Simulation summary

Ruddlesden–Popper Sr$_{2}$FeO$_{3}$F by r²SCAN+U and HSE06 → ε$_{inf}$ 3.64, ionic dielectric constant 13.9, real part of the refractive index 1.91, birefringence magnitude 0.163, sub-bandgap reflectance 0.097, α$_{e}$ 11.0 Å³ per formula unit
Cu2Ga2Se3S in C2, at 300 K by r²SCAN → median phonon mean free path for heat conduction 180 nm, v$_{median}$ of heat-carrying phonons 2.5 km/s, median phonon lifetime (heat-carrying modes) 55 ps
calcium tantalum oxide (Ca$_{5}$Ta$_{4}$O$_{15}$) in P$\bar{3}$c1, no. 165 by r²SCAN → phonon free energy at 50 K 64 meV per atom, phonon free energy at 100 K 63 meV per atom, phonon free energy at 200 K 53 meV per atom, phonon free energy at 298 K 36 meV per atom, phonon free energy at 600 K -53 meV per atom, phonon free energy at 1000 K -227 meV per atom
chalcopyrite In$_{0.5}$Al$_{0.5}$As by r²SCAN and r²SCAN+rVV10 → refractive index for light polarized perpendicular to the c axis 3.141, refractive index for light polarized along the c axis 3.103
strontium europium chloride (Sr$_{3}$EuCl$_{8}$) in I4/mmm, no. 139 by r²SCAN+rVV10 → rms atomic displacement of strontium per Cartesian direction at 0 K 0.046 Å, rms atomic displacement of europium per Cartesian direction at 0 K 0.041 Å, rms atomic displacement of chlorine per Cartesian direction at 0 K 0.059 Å
Ag$_{2}$CdSnTe$_{3}$S in Cm, no. 8 by HSE06 + spin-orbit coupling → intrinsic Seebeck coefficient at 300 K -469 μV K⁻¹, intrinsic Seebeck coefficient at 600 K -278 μV K⁻¹, intrinsic Seebeck coefficient at 900 K -193 μV K⁻¹
V3OF5 in C2/m by r²SCAN+U → mean phonon frequency ⟨ω⟩ for V atoms 272 cm⁻¹, mean phonon frequency ⟨ω⟩ for O atoms 384 cm⁻¹, mean phonon frequency ⟨ω⟩ for F atoms 307 cm⁻¹
lanthanum bismuth oxide (LaBiO$_{3}$) in Pnma, no. 62 by r²SCAN → rms atomic displacement of lanthanum per Cartesian direction at 0 K 0.035 Å, rms atomic displacement of bismuth per Cartesian direction at 0 K 0.033 Å, rms atomic displacement of oxygen per Cartesian direction at 0 K 0.066 Å